monoclinic Ag1 Au3 Sr3 (space group C2/m, monoclinic) | r²SCAN | principal EFG component V<sub>zz</sub> at the Ag site: 5.89 ×10²¹ V/m² | asymmetry parameter η of the Ag EFG tensor: 0.28
hexagonal As1 Bi1 Cs4 Rb2 (space group P-6m2, hexagonal) | r²SCAN+rVV10 | principal EFG component V<sub>zz</sub> at the Bi site: 6.89 ×10²¹ V/m² | asymmetry parameter η of the Bi EFG tensor: 0.00 | Bi quadrupolar coupling constant C<sub>Q</sub> (absolute value): 70.3 MHz | max. NQR freq. (Bi): 11.7 MHz | principal EFG component V<sub>zz</sub> at the As site: -1.36 ×10²¹ V/m² | asymmetry parameter η of the As EFG tensor: 0.00
orthorhombic Ba1 Ni2 Zn3 (space group Cmcm, orthorhombic) | r²SCAN | principal EFG component V<sub>zz</sub> at the Ba site: -14.9 ×10²¹ V/m² | asymmetry parameter η of the Ba EFG tensor: 0.20 | Ba quadrupolar coupling constant C<sub>Q</sub> (absolute value): 85.1 MHz | max. NQR freq. (Ba): 42.8 MHz | principal EFG component V<sub>zz</sub> at the Ni site: -3.71 ×10²¹ V/m² | asymmetry parameter η of the Ni EFG tensor: 0.12
rhombohedral Mg1 Sr3 Te8 Y3 (space group R-3m, rhombohedral) | r²SCAN+rVV10 | principal EFG component V<sub>zz</sub> at the Sr site: 1.39 ×10²¹ V/m² | asymmetry parameter η of the Sr EFG tensor: 0.87 | Sr quadrupolar coupling constant C<sub>Q</sub> (absolute value): 10.3 MHz | max. NQR freq. (Sr): 1.60 MHz | principal EFG component V<sub>zz</sub> at the Y site: 2.28 ×10²¹ V/m² | asymmetry parameter η of the Y EFG tensor: 0.17
monoclinic Ba2 Ca1 S6 Sr3 (space group C2/m, monoclinic) | r²SCAN+rVV10 | principal EFG component V<sub>zz</sub> at the Ba site: 0.34 ×10²¹ V/m² | asymmetry parameter η of the Ba EFG tensor: 0.57 | Ba quadrupolar coupling constant C<sub>Q</sub> (absolute value): 1.94 MHz | max. NQR freq. (Ba): 1.02 MHz | principal EFG component V<sub>zz</sub> at the Ca site: -0.53 ×10²¹ V/m² | asymmetry parameter η of the Ca EFG tensor: 0.52
tetragonal La1 Rb1 Se4 (space group P4/nbm, tetragonal) | r²SCAN+rVV10 | principal EFG component V<sub>zz</sub> at the Rb site: -2.72 ×10²¹ V/m² | asymmetry parameter η of the Rb EFG tensor: 0.00 | Rb quadrupolar coupling constant C<sub>Q</sub> (absolute value): 8.78 MHz | max. NQR freq. (Rb): 4.39 MHz | principal EFG component V<sub>zz</sub> at the La site: 1.73 ×10²¹ V/m² | asymmetry parameter η of the La EFG tensor: 0.00
monoclinic Ca1 Na1 O3 Tl1 (space group P2<sub>1</sub>/m, monoclinic) | r²SCAN | principal EFG component V<sub>zz</sub> at the Na site: -0.20 ×10²¹ V/m² | asymmetry parameter η of the Na EFG tensor: 0.29 | Na quadrupolar coupling constant C<sub>Q</sub> (absolute value): 0.503 MHz | max. NQR freq. (Na): 0.255 MHz | principal EFG component V<sub>zz</sub> at the Tl site: 13.1 ×10²¹ V/m² | asymmetry parameter η of the Tl EFG tensor: 0.85
orthorhombic Ca4 Cu1 Ni3 (space group Pmm2, orthorhombic) | r²SCAN | principal EFG component V<sub>zz</sub> at the Cu site: 2.80 ×10²¹ V/m² | asymmetry parameter η of the Cu EFG tensor: 0.90 | Cu quadrupolar coupling constant C<sub>Q</sub> (absolute value): 14.9 MHz | max. NQR freq. (Cu): 8.37 MHz
Tl2ZrSe3 (space group P21/m) | r²SCAN+rVV10 | principal EFG component V<sub>zz</sub> at the Zr site: -1.53 ×10²¹ V/m² | asymmetry parameter η of the Zr EFG tensor: 0.25 | Zr quadrupolar coupling constant C<sub>Q</sub> (absolute value): 6.50 MHz | max. NQR freq. (Zr): 1.93 MHz
hexagonal Ge1 Na1 S7 Sm3 (space group P6<sub>3</sub>, hexagonal) | r²SCAN | principal EFG component V<sub>zz</sub> at the Na site: 0.39 ×10²¹ V/m² | asymmetry parameter η of the Na EFG tensor: 0.00 | Na quadrupolar coupling constant C<sub>Q</sub> (absolute value): 0.984 MHz | max. NQR freq. (Na): 0.492 MHz | principal EFG component V<sub>zz</sub> at the Ge site: -2.39 ×10²¹ V/m² | asymmetry parameter η of the Ge EFG tensor: 0.00
Nb3PN (space group Cmcm) | r²SCAN | principal EFG component V<sub>zz</sub> at the P site: -2.00 ×10²¹ V/m² | asymmetry parameter η of the P EFG tensor: 0.21 | principal EFG component V<sub>zz</sub> at the N site: -1.45 ×10²¹ V/m² | asymmetry parameter η of the N EFG tensor: 0.91 | N quadrupolar coupling constant C<sub>Q</sub> (absolute value): 0.715 MHz | max. NQR freq. (N): 0.698 MHz
MnAl2 (space group Pnma) | r²SCAN | principal EFG component V<sub>zz</sub> at the Mn site: -1.83 ×10²¹ V/m² | asymmetry parameter η of the Mn EFG tensor: 0.14 | Mn quadrupolar coupling constant C<sub>Q</sub> (absolute value): 14.6 MHz | max. NQR freq. (Mn): 4.36 MHz
monoclinic Br1 Cl2 I2 Rb6 (space group C2/m, monoclinic) | r²SCAN+rVV10 | principal EFG component V<sub>zz</sub> at the I site: 2.40 ×10²¹ V/m² | asymmetry parameter η of the I EFG tensor: 0.44 | I quadrupolar coupling constant C<sub>Q</sub> (absolute value): 40.0 MHz | max. NQR freq. (I): 11.6 MHz | principal EFG component V<sub>zz</sub> at the Br site: -2.04 ×10²¹ V/m² | asymmetry parameter η of the Br EFG tensor: 0.78
tetragonal Cu1 Nb1 Ni1 Rh1 (space group I-4m2, tetragonal) | r²SCAN | principal EFG component V<sub>zz</sub> at the Nb site: -1.27 ×10²¹ V/m² | asymmetry parameter η of the Nb EFG tensor: 0.00 | Nb quadrupolar coupling constant C<sub>Q</sub> (absolute value): 9.84 MHz | max. NQR freq. (Nb): 1.64 MHz | principal EFG component V<sub>zz</sub> at the Ni site: 0.60 ×10²¹ V/m² | asymmetry parameter η of the Ni EFG tensor: 0.00
orthorhombic Ca3 N3 Rh1 (space group Cmcm, orthorhombic) | r²SCAN | principal EFG component V<sub>zz</sub> at the Rh site: -19.7 ×10²¹ V/m² | asymmetry parameter η of the Rh EFG tensor: 0.65
YAg4Zn (space group C2/m) | r²SCAN | principal EFG component V<sub>zz</sub> at the Y site: 3.90 ×10²¹ V/m² | asymmetry parameter η of the Y EFG tensor: 0.15 | principal EFG component V<sub>zz</sub> at the Zn site: -1.76 ×10²¹ V/m² | asymmetry parameter η of the Zn EFG tensor: 0.58 | Zn quadrupolar coupling constant C<sub>Q</sub> (absolute value): 5.20 MHz | max. NQR freq. (Zn): 1.47 MHz
NdNi9Si2 (space group I41/amd) | r²SCAN | principal EFG component V<sub>zz</sub> at the Si site: 2.65 ×10²¹ V/m² | asymmetry parameter η of the Si EFG tensor: 0.04
rhombohedral Cu2 Mg1 Rh1 Sc4 (space group R-3m, rhombohedral) | r²SCAN | principal EFG component V<sub>zz</sub> at the Cu site: 0.01 ×10²¹ V/m²
orthorhombic Bi1 P5 Sc7 (space group Cmcm, orthorhombic) | r²SCAN | principal EFG component V<sub>zz</sub> at the Bi site: -22.5 ×10²¹ V/m² | asymmetry parameter η of the Bi EFG tensor: 0.42 | Bi quadrupolar coupling constant C<sub>Q</sub> (absolute value): 229 MHz | max. NQR freq. (Bi): 37.6 MHz
monoclinic Ce1 P4 Sr2 Th1 (space group P2/m, monoclinic) | r²SCAN+rVV10 | principal EFG component V<sub>zz</sub> at the Th site: 10.3 ×10²¹ V/m² | asymmetry parameter η of the Th EFG tensor: 0.05 | Th quadrupolar coupling constant C<sub>Q</sub> (absolute value): 774 MHz | max. NQR freq. (Th): 232 MHz
orthorhombic Al2 Mn1 Y1 (space group Cmcm, orthorhombic) | r²SCAN | principal EFG component V<sub>zz</sub> at the Y site: -2.90 ×10²¹ V/m² | asymmetry parameter η of the Y EFG tensor: 0.37 | principal EFG component V<sub>zz</sub> at the Mn site: 2.31 ×10²¹ V/m² | asymmetry parameter η of the Mn EFG tensor: 0.90 | Mn quadrupolar coupling constant C<sub>Q</sub> (absolute value): 18.4 MHz | max. NQR freq. (Mn): 4.96 MHz
orthorhombic Fr2 Rh3 Se4 (space group Fmmm, orthorhombic) | r²SCAN+rVV10 | principal EFG component V<sub>zz</sub> at the Fr site: -10.9 ×10²¹ V/m² | asymmetry parameter η of the Fr EFG tensor: 0.35 | principal EFG component V<sub>zz</sub> at the Se site: -8.18 ×10²¹ V/m² | asymmetry parameter η of the Se EFG tensor: 0.05
Au2InGa2 (space group P21/m) | r²SCAN | principal EFG component V<sub>zz</sub> at the In site: 6.05 ×10²¹ V/m² | asymmetry parameter η of the In EFG tensor: 0.34 | In quadrupolar coupling constant C<sub>Q</sub> (absolute value): 113 MHz | max. NQR freq. (In): 18.6 MHz
tetragonal Al1 Ge2 Y1 (space group I4/mmm, tetragonal) | r²SCAN | principal EFG component V<sub>zz</sub> at the Y site: 1.59 ×10²¹ V/m² | asymmetry parameter η of the Y EFG tensor: 0.00 | principal EFG component V<sub>zz</sub> at the Al site: -0.30 ×10²¹ V/m² | asymmetry parameter η of the Al EFG tensor: 0.00 | Al quadrupolar coupling constant C<sub>Q</sub> (absolute value): 1.05 MHz | max. NQR freq. (Al): 0.316 MHz